Simulation summary

With r2SCAN+rVV10, we obtain for Cd2Ga2S5 (R3m) a mass density of 4.45 g/cc, an energy above the convex hull of competing phases of 198 meV atom⁻¹, a cohesion energy of 3.31 eV/atom and a DOS at the Fermi level of 0.08 per eV per atom.
With r2SCAN+rVV10, we obtain for orthorhombic Sc2TeS2 (Immm) a mass density of 3.76 g/cc, an energy above the convex hull of competing phases of 25 meV atom⁻¹ and a cohesion energy of 5.33 eV/atom.
Calculations on orthorhombic CaSc2O4 (calcium scandium oxide) (Cmcm) (spin-restricted) with r2SCAN yield a mass density of 3.89 g/cc and a cohesion energy of 6.75 eV/atom. As measured, CaSc2O4 (Pnma) has a density of 3.89 g/cm³.
With r2SCAN, we obtain for rhombohedral Sr24Ca7MnO32 (R3m) a mass density of 4.66 g/cc, an energy above the convex hull of competing phases of 49 meV atom⁻¹ and a cohesion energy of 5.32 eV/atom.
With r2SCAN+rVV10, we obtain for monoclinic LiMgInSe3 (Cm) a mass density of 4.09 g/cc, an energy above the convex hull of competing phases of 21 meV atom⁻¹ and a cohesion energy of 3.52 eV/atom.
Calculations on monoclinic CaWO4 (calcium wolframate) (P2/c) with r2SCAN yield a mass density of 6.25 g/cc, an energy above the convex hull of competing phases of 29 meV atom⁻¹ and a cohesion energy of 6.40 eV/atom. As measured, CaWO4 (scheelite, I41/a) has a density of 6.06 g/cm³ (298 K).
With r2SCAN, we obtain for monoclinic YSb3Te6 (P2_1/m) a mass density of 5.85 g/cc, an energy above the convex hull of competing phases of 36 meV atom⁻¹ and a cohesion energy of 3.02 eV/atom.
With r2SCAN+rVV10, we obtain for triclinic HfZn15Sn16Sb16P16 (P1) a mass density of 5.37 g/cc, an energy above the convex hull of competing phases of 78 meV atom⁻¹, a cohesion energy of 3.08 eV/atom and a DOS at the Fermi level of 0.05 per eV per atom.